First-principles data

Si0.5Ge0.5(100), with OH on each dimer's Si and H on its Ge, on alternate sides of the row, etch step (*GeH)(*Si)2Si(OH) + HF(g) + H2O(g) → (*Si)2SiF(OH) + *GeH2 + H2O(g) (HF breaking the Si-Ge dimer bond, with H2O as the proton's relay), at the Si that starts bonded to O at 1.66, Si at 2.35, Si at 2.36 and Ge at 2.47 Å, whose 2.47 Å bond breaks, 1.22 nm² cell by r2SCAN+rVV10 (remark: one random arrangement of the alloy) => change in zero-point energy from the adsorbed reactant to the transition state 0.01 eV, change in zero-point energy from the separated reactants to the transition state 0.18 eV, zero-point energy correction to the co-adsorption energy of the two reactant molecules 0.18 eV, ZPE correction to the reaction energy (separated reactants → separated products) 0.03 eV
In-adatom-stabilized clean InN(0001)-(2×2) surface, reaction GeH4(g) → GeH3* + H* (dissociative adsorption; GeH3 goes to the In rest atom and H to the In adatom) at an adatom and the nearest rest atom (bare In and bare In), 1.30 nm² cell by r2SCAN+rVV10 (remark: its electronic state is in doubt; the path was followed in a higher electronic state; the surface has already gained unpaired spins) => difference in zero-point energy between the transition state and the adsorbed state -0.10 eV, zero-point energy correction to the adsorption energy before reaction 0.00 eV
bare (110) surface of rutile SnO2, etch step *SnF + HF(g) → *SnF-F + H (on 1 O) (HF splitting its H-F bond; once the site has reacted with 1 HF), 1.29 nm² cell by r2SCAN+rVV10 (remark: sensitive to the slab's thickness) => change in zero-point energy from the adsorbed reactant to the transition state 0.01 eV, change in zero-point energy from the separated reactants to the transition state 0.07 eV, ZPE correction to the reactant adsorption energy 0.06 eV, zero-point vibrational energy (ZPVE) contribution to the reaction energy from isolated reactants to product 0.10 eV
otherwise H-covered diamond(001)-2×1, reaction SiH3* → SiH2* + H* (decomposition of an adsorbed fragment; the group's H moves to a surface C atom that is bonded to its site) at the two atoms of one dimer (C-SiH3 and bare C), 1.01 nm² cell by r2SCAN+rVV10 => ZPE correction to Ea -0.08 eV, change in the calculated reaction energy on including ZPE 0.08 eV
hydroxylated monoclinic-phase HfO2(-111) at 2.3 terminal plus 2.3 bridging OH per nm², reaction O-SiH3* + H2O → O-SiH2(OH)* + H2 (co-reactant's ligand exchange; following O-H* + SiH3(NiPr2) → O-SiH3* + HNiPr2; the grafted Si is bonded to two O of the surface), 1.31 nm² cell by r2SCAN+rVV10 => ZPE(TS) − ZPE(adsorbed reactants) -0.14 eV, ZPE(TS) − ZPE(separated reactants) -0.02 eV, zero-point energy correction to the adsorption energy before reaction 0.12 eV, ZPE correction to the reaction energy from separated reactants to separated products -0.12 eV
α-cristobalite SiO2(101) at a single-silanol coverage of 4.9 groups/nm², etch step (*O)SiF2(CH3) + H2O(g) → *OH + SiF2(CH3)(OH)(g) (H2O breaking the last Si-O back bond), 1.63 nm² cell by r2SCAN+rVV10 => change in zero-point energy from the adsorbed reactant to the transition state -0.06 eV, change in zero-point energy from the separated reactants to the transition state 0.03 eV, ZPE correction to the reactant adsorption energy 0.09 eV, ZPE correction to the reaction energy (separated reactants → separated products) 0.04 eV
bare (110)-oriented GaSb substrate, etch step *SbH2 + *SbH → *Sb + SbH3(g) (SbH3 forming from SbH2 and a neighbouring SbH; once the site has reacted with 3 HCl), 1.58 nm² cell by r2SCAN+rVV10 (remark: the initial surface may have a lower form; the path doesn't form the gaseous product) => zero-point contribution to the activation barrier -0.06 eV
Ge(111) with a monolayer of H (one on each outermost Ge atom), etch step (*Ge)SiH2(OH) + HCl(g) → *GeH + SiH2Cl(OH)(g) (HCl breaking the last Si-Ge back bond), 1.25 nm² cell by r2SCAN+rVV10 => change in zero-point energy from the adsorbed reactant to the transition state -0.06 eV, change in zero-point energy from the separated reactants to the transition state -0.01 eV, ZPE correction to the reactant adsorption energy 0.06 eV, ZPE correction to the reaction energy (separated reactants → separated products) 0.05 eV
θ-TaN(0001) with Ta as the outermost layer, clean, etch step NF3(g) → 2 F (each on 3 Ta) + NF (on 3 Ta) (NF3 breaking its N-F bond), 0.89 nm² cell by r2SCAN+rVV10 (remark: the surface is metastable, as it has a lower form) => ZPVE correction to the activation barrier from the adsorbed state -0.04 eV
Si(100)-(2×1), with one H on each dimer atom, etch step H2O2(g) → H2O (near the surface, with no covalent bond to it) + O (on the site's neighbour Si and a further Si), with the surface's Si-Si parted (the first reaction of H2O2 near the C-Si back bond of (*Si)2(*SiH)CH; C in place of the reacting Si atom), 1.18 nm² cell by r2SCAN+rVV10 => change in zero-point energy from the adsorbed reactant to the transition state -0.05 eV, change in zero-point energy from the separated reactants to the transition state -0.01 eV, ZPE correction to the reactant adsorption energy 0.03 eV, zero-point vibrational energy (ZPVE) contribution to the reaction energy from isolated reactants to product 0.06 eV
NH2/NH-terminated β-Si3N4(10-10) (4.5 NH2/nm², 4.5 NH/nm²), etch step (*N)3SiF + HF(g) → (*N)2SiF2 + *NH (HF breaking the Si-N back bond), 1.32 nm² cell by r2SCAN+rVV10 => change in zero-point energy from the adsorbed reactant to the transition state -0.04 eV, change in zero-point energy from the separated reactants to the transition state 0.01 eV, ZPE correction to the reactant adsorption energy 0.06 eV, zero-point vibrational energy (ZPVE) contribution to the reaction energy from isolated reactants to product 0.12 eV
hydroxylated (001) surface of anatase TiO2, bearing 4.7 terminal OH groups per square nanometre, reaction O-H* + Sn(NMe2)4 → O-Sn(NMe2)3* + HNMe2 (first ligand exchange), 1.28 nm² cell by r2SCAN+rVV10 (remark: the saddle covers only a later part of the step) => zero-point correction to the activation barrier, from the start of the path -0.08 eV, ZPE correction to the apparent activation barrier, measured from the separated reactants 0.00 eV
unpassivated Ta(110) surface, reaction OH* → O* + H* (ligand's decomposition on a metal; following H2O → OH* + H), 1.23 nm² cell by r2SCAN+rVV10 => ZPE correction to Ea -0.18 eV, change in the calculated reaction energy on including ZPE -0.11 eV
hydroxylated α-Al2O3(0001), with 15.3 bridging OH per nm², reaction O-H* + (O)2Zr(C5H5)(NMe2)* → (O)3Zr(C5H5)* + HNMe2 (later ligand exchange; following O-H* + ZrCp(NMe2)3 → O-Zr(C5H5)(NMe2)2* + HNMe2 and then O-H* + O-Zr(C5H5)(NMe2)2* → (O)2Zr(C5H5)(NMe2)* + HNMe2; the grafted Zr is bonded to three O of the surface), 1.37 nm² cell by r2SCAN+rVV10 (remark: the proton has already passed before the step; the saddle may be that of another motion; the starting fragment isn't quite the equation's) => zero-point vibrational energy correction to the activation barrier -0.05 eV
otherwise adsorbate-free GaAs(110) surface, reaction H* + H* → H2(g) (recombinative desorption) at two bonded surface atoms (Ga-H and Sb-H), 1.35 nm² cell by r2SCAN+rVV10 => ZPE correction to Ea -0.06 eV, ZPE correction to the reaction energy, with separated products as the final state -0.09 eV
(10-10) face of AlN with all outermost Al singly NH2-terminated and all outermost N singly H-terminated, reaction N-AlMe(OiPr)* + NH2 → N-Al(OiPr)(CH2)* + NH3 (hydrogen abstraction by a radical; following N-H* + AlMe2(OiPr) → N-AlMe(OiPr)* + CH4; the grafted Al is bonded to one N and one NH2 of the surface), 0.93 nm² cell by r2SCAN+rVV10 => ZPE(TS) − ZPE(adsorbed reactants) -0.12 eV, zero-point energy correction to the adsorption energy before reaction 0.10 eV
amorphous InGaZnO4 with 6.9 OH per nm², reaction O-H* + O-GaMe2* → (O)2GaMe* + CH4 (later ligand exchange; following O-H* + GaMe3 → O-GaMe2* + CH4; the grafted Ga is bonded to two O of the surface), 1.16 nm² cell by r2SCAN+rVV10 (remark: one patch of a glass that a learned potential made; other bonds change too; the ligand first passes to the surface, so it's no direct exchange) => ZPE correction to Ea -0.02 eV
wurtzite ZnO(10-10), hydroxylated with 3.0 nm⁻² terminal OH, 3.0 nm⁻² bridging OH and 3.0 nm⁻² H2O, reaction O-H* + BCl3 → O-BCl2* + HCl (first ligand exchange), 1.34 nm² cell by r2SCAN+rVV10 (remark: other bonds change too; the saddle covers only part of the step) => difference in zero-point energy between the transition state and the adsorbed state 0.01 eV, ZPE correction to the apparent activation barrier, measured from the separated reactants 0.02 eV
clean (110) face of InAs, reaction Si2H6(g) → SiH3* + SiH3* (dissociative adsorption; SiH3 goes to the In atom and SiH3 to the As atom) at two bonded surface atoms (bare In and bare As), 1.57 nm² cell by r2SCAN+rVV10 => difference in zero-point energy between the transition state and the adsorbed state -0.06 eV, ZPE correction to the apparent activation barrier, measured from the separated reactants -0.04 eV, zero-point energy correction to the adsorption energy before reaction 0.03 eV, zero-point correction to ΔE_rxn, from the separated reactants to the product 0.02 eV
unpassivated Pt(111) surface, reaction F* + SiMe3* → SiMe3F (ligand's removal by a reducing agent's fragment; following SiMe3F → SiMe3* + F*; the grafted Si is bonded to one Pt of the surface), 1.07 nm² cell by r2SCAN+rVV10 (remark: its electronic state is in doubt) => ZPE correction to Ea -0.03 eV, ZPE correction to the reaction energy, with separated products as the final state 0.02 eV